Crystal	Symmetry	Method	Lattice constant a [Å]	Lattice parameter b [Å]	Length of lattice vector c [Å]	Density [g/cm3]	Mean nearest-neighbour (NN) spacing [Å]	Conventional-cell β [deg]
NbMo	P2/m	PBEsol	2.785	4.501	7.792	9.633	2.695	90.23